Computed values

[PET-OMat-S (machine-learned potential)] BaLaGa2Ge2 (No. 164): K_0 = 51 GPa
[r2SCAN] FrBiCl6 (No. 148) (remark: doubtful): hole effective mass (harmonic mean over directions) = 3.518 m₀